DFT results

Formula, Symmetry, Case, Theory, Remark, Result
amorphous GaZnO_x (Ga/Zn = 2/1), -, "O atom (neighbours Ga at 1.86 Å (which has 4 O), Ga at 1.88 Å (4 O), Zn at 1.95 Å (4 O); 2.94 Å from the defect) at an O vacancy (charge +2; the missing O was bonded to 2 Ga and 1 Zn; nearest metals Ga at 2.3 Å, Ga at 2.5 Å, Ga at 2.6 Å, Zn at 3.1 Å and Ga at 3.4 Å), spectral broadening 1 eV, measured ZnO peak used as the energy calibration standard", r2SCAN with a full core hole, not checked against measurements; a learned potential made the glass, "oxygen K-edge photoabsorption cross section at peak 1 of 3 1.01 Mb; O K-edge absorption cross section at the 2nd of 3 peaks 0.83 Mb; σ_peak (O K-edge XAS, peak 3 of 3) 1.00 Mb"
"3C-SiC:V (F-43m, [V] = 3.0×10²¹ cm⁻³, 6.25% of Si sites)", -, "periodic impurity array (q = 0), undoped r2SCAN latt. params., site sym. -42m, w/o SOC", TASK on r2SCAN geometries, "not checked against measurements; another form is close in energy, and other methods may prefer it", "energy shift of the top of the valence band on doping, with the cores of the host atoms lined up -0.234 eV; fraction of spectral weight preserved at the valence band edge 86 %; V character of the VBM 4.5 %; VB edge exchange splitting (minority spin minus majority spin) 0.021 eV; ΔEC on doping (host-core aligned) -0.003 eV; unfolded spectral weight of the conduction band minimum 80 %"
amorphous In-Zn oxide (In:Zn = 1:2), -, "O atom (bonded to 2 In and 2 Zn; to 2 In and 3 Zn without the defect; 2.68 Å from the defect) at interstitial H (charge -1; as a hydroxyl; nearest metals Zn at 2.4 Å, Zn at 2.5 Å, In at 2.9 Å, Zn at 3.0 Å and In at 3.1 Å)", HSE06 on r2SCAN geometries, "such values missed their lab check; a learned potential made the glass; it may ionize in a larger cell; metals trap two of the electrons, and in HSE06 such forms are almost never as stable as charge +1; includes a lasting rearrangement of the glass", ¹⁷O NMR quadrupolar coupling parameter C_Q 1.29 MHz
"Cl2 on m-HfO2(-111) bearing 2.3 singly coordinated OH, 2.3 bridging OH and 2.3 molecular H2O per nm²", -, 0.76 intact molecules per nm², ωB97M-V//r2SCAN+rVV10, not checked against measurements, Ead (negative values indicate attraction to the surface) -0.46 eV
"AlN(10-10) slab, otherwise clean", -, "reaction GaCl2* → GaCl* + Cl* (decomposition of an adsorbed fragment; the group's Cl moves to a surface Al atom that is three or more bonds from its site, and its Ga atom bonds to a surface N atom that is two bonds from its site) at two bonded surface atoms (Al-H and N-GaCl2), 1.23 nm² supercell", r2SCAN+rVV10, the initial surface has a lower form; the surface rearranged as it relaxed, zero-point correction to the reaction energy -0.02 eV
4H-SiC, -, "V_C–Ge_Si center, hexagonal (h) Si site and quasicubic (k) C site, spin moment 0 μB (q = 0) and 1 μB (q = -1), metastable at q = -1", DD-r2SCAN, such values missed their lab check, "relaxation energy in charge state 0, from the equilibrium geometry of charge state -1 0.58 eV; electron–phonon coupling strength (Huang–Rhys factor) in charge state 0, from the geometry of charge state -1 15; effective vibrational quantum ħΩ at charge 0 along the generalized coordinate Q between charge states 0 and -1 34 meV; relaxation energy in charge state -1, from the equilibrium geometry of charge state 0 0.55 eV; electron–phonon coupling strength (Huang–Rhys factor) in charge state -1, from the geometry of charge state 0 15; effective vibrational quantum ħΩ at charge -1 along the generalized coordinate Q between charge states 0 and -1 33 meV"
amorphous In-Ga-Zn-O (In:Ga:Zn = 4:1:1), -, "mean spectrum of 8 random O atoms, pristine, quenched model 5, 1 eV broadening, energies calibrated against the measured ZnO peak", r2SCAN with a full core hole, not checked against measurements; a learned potential made the glass, oxygen K-edge photoabsorption cross section at peak 1 of 2 0.97 Mb; O K-edge absorption cross section at the 2nd of 2 peaks 0.81 Mb
(0001)-oriented β-Si3N4 with 6.0 F per nm² and 6.0 NH per nm², -, "C atom (bonded to 3 H and O; one of 4 alike) of intact adsorbed Hf(OMe)4, adsorbed at an areal density of 0.67/nm²", r2SCAN on r2SCAN+rVV10 geometries, "at best metastable, as a reacted form is lower", "C Bader charge (ground state) 0.55 e; C Bader charge (core-hole state, incl. hole charge) -0.55 e; screening electrons gained by the adsorbate with the core hole (Bader count, which overstates charge transfer) 0.06; range of initial-state C 1s core-level shifts among like atoms (max − min) 0.41 eV"
amorphous InGaO_x (In/Ga = 3/1), -, "O atom (bonded to 2 In and 1 Ga; 2.80 Å from the defect) at interstitial H (charge -1; as H on metal; nearest metals Ga at 1.7 Å, In at 2.3 Å, Ga at 2.9 Å, Ga at 3.2 Å and In at 3.3 Å)", HSE06 on r2SCAN geometries, such values missed their lab check; a learned potential made the glass; usually not the lowest form at this charge, ¹⁷O NMR quadrupolar coupling parameter C_Q 5.91 MHz
"α-Al2O3 (0001) (hydroxylated, bridging OH: 15.3 nm⁻²)", -, "Cl atom (in Cl3HOW; bonded to W; one of 3 alike) of the adsorbed product of the step O-WCl4* + H2O → O-WCl3(OH)* + HCl (earlier: WCl5 binds at O-H and loses Cl as HCl), adsorbed at an areal density of 0.73/nm²", HSE06 ΔSCF on r2SCAN+rVV10 geometries, "its lab check passed, but had no case like this; the product may have lower forms", BE(Cl 2p3/2) relative to E_vac of the surface prior to adsorption (single-line experimental calibration) 202.17 eV
tetragonal SrTiO3, -, "V_Ti defect, N↑ − N↓ equivalent to 1 μB at q = -1 and 0 μB at q = -2, higher-lying local minimum at q = -1", HISS + one-dimensional multiphonon theory with HSE06 coupling, "one charge is never the lowest (negative U); depends on the cell's size; may include a distortion of the host itself; such values missed their lab check badly, and real capture can be far faster", σn(T = 300 K) for direct multiphonon capture of an electron at a defect of charge -1 3.7e-19 cm²
H interstitial in an amorphous In-Sn mixed oxide (In:Sn = 9:1 by moles of metal), -, "q = -1, d(H–In) = 1.76 Å, 1.97 Å, d_min(H···O) = 2.49 Å", r2SCAN meta-GGA, a learned potential made the glass; this method's wavenumbers just missed their lab check, "highest hydrogen mode frequency, harmonic 1827 cm-1; net atomic charge of H from Bader analysis -0.43 e"
wurtzite ZnO, P63mc, "Tc on Zn's site, net spin 3 μB at charge +2 and 4 μB at charge +1, in a metastable form at charge +2", HSE06 hybrid DFT, from an extrapolated curve; such values missed their lab check, "relaxation energy in charge state +1, from the equilibrium geometry of charge state +2 1.19 eV; electron–phonon coupling strength (Huang–Rhys factor) in charge state +1, from the geometry of charge state +2 33"
non-crystalline TiSi2O6, -, "one triplet O2 molecule, at one cell's bottleneck, in a ring of 3 Ti, 4 Si and 7 O atoms, centred 1.98 Å from the nearest atom of the undisturbed glass, closest contact O to O 2.39 Å", r2SCAN+rVV10, not checked against measurements; a learned potential made the glass; the search can miss sites where the gas takes an electron or reacts, "activation energy of permeability (peak of the lowest-barrier path across the glass, gas-phase reference) 0.53 eV; ETS − E_min for diffusion (TS: highest point of the easiest path through the glass, min: lowest-energy site) 0.86 eV; zero-point energy correction to the permeation barrier 0.04 eV"
hydroxylated (-111) surface of monoclinic ZrO2 with 4.5 bridging OH groups per nm², -, "intact adsorbed SiHCl3, adsorbed at an areal density of 0.75/nm²", r2SCAN on r2SCAN+rVV10 geometries, "at best metastable, as a reacted form is lower; a bond of the surface opens", vacuum-level shift upon adsorption (vs. the adsorbate-free surface) 1.00 eV
the reaction CHC(O)O* + O* → CC(O)O* + OH* on Rh(100), -, -, harmonic transition-state theory on RPBE//rev-vdW-DF2, -, "log10 of the forward reaction rate per site in s⁻¹ at unit coverages and 200 °C 4.7; log10 of the forward reaction rate per site in s⁻¹ at unit coverages and 300 °C 6.1; log10 of the forward reaction rate per site in s⁻¹ at unit coverages and 400 °C 7.1; common logarithm of the rate constant of the back reaction in s⁻¹ per site, at 300 °C and unit coverages 4.1"